Simulation summary

interstitial oxygen near the interfaces of SiO2 on the polar basal faces of 4H-SiC, 3.9 Å into the amorphous SiO2 from interface 2, the C face, (000-1), of 4H-SiC against SiO2, bonded to 2 Si at charge 0, bonded to 2 Si at charge -2
functional: DFT-HSE06
remark: one site in one model; its rebonding leaves an atom further out short of a bond; the defect moves or rebonds away from this site; this method missed its lab check
(0/-1) charge transition level above the VBM of 4H-SiC: 0.27 eV
E_C − ε(0/-1) of 4H-SiC: 2.86 eV
defect level (0/-1) above E_V of a-SiO2: 2.41 eV
(0/-1) charge transition level below the CBM of amorphous SiO2: 5.06 eV